Compound	Symmetry	Case	Functional	Bulk modulus B0 [GPa]
CuFeP2	P21/m	-	PET-OMat-S (machine-learned potential)	136
V₂Mn₄GeSi	P4/mmm, No. 123	-	HSE	262
Zr₃Zn₄Si₂	P6̄2m, No. 189	-	GGA-PBEsol	130
ZrRu₅Si₄	P4/mmm, No. 123	-	MACE-MPA-0 (machine-learned potential)	256
ZrPt5Ag2	I4/mmm	-	EAM (force field)	158
ScSiO	R3̄m, No. 166	-	GGA-PBEsol	123
VMn₂Sn	P4/mmm, No. 123	-	SevenNet-0 (machine-learned potential)	119
LaNi₁₂B₆	R3̄m, No. 166	-	SevenNet-0 (machine-learned potential)	177
MgZnSe₂	P3m1, No. 156	-	PBEsol+D3	63
K₂HgSiSe₄	I4̄2m, No. 121	at the lattice parameters of K₂HgGeSe₄	HSE	20
TaPtS3Se	P3m1	-	rVV10	48
SrCuPb	P6₃/mmc, No. 194	at the lattice parameters of SrCuGe	r²SCAN	101
Sc₃Fe₂Au	P4/mmm, No. 123	-	PET-OMat-S (machine-learned potential)	103
Nb8Ru3Cu5	P4mm	-	r²SCAN	199
Cs₂SiAsP	Ima2, No. 46	-	PET-OMAD-S (machine-learned potential)	17
Ba₄Sr₆PdAu	Pmmm, No. 47	-	MACE-MPA-0 (machine-learned potential)	14